First-principles data

Calculations on B on C's site in 3C-SiC [F-43m] (in its lowest form at each charge) with DD-r2SCAN (remark: not checked against measurements) yield a lowest principal value of the elastic dipole (positive if it expands the crystal) (charge 0) of 2.0 eV, a middle principal value of the elastic dipole (positive if it expands the crystal) (charge 0) of 9.8 eV and a highest principal value of the elastic dipole (positive if it expands the crystal) (charge 0) of 9.8 eV.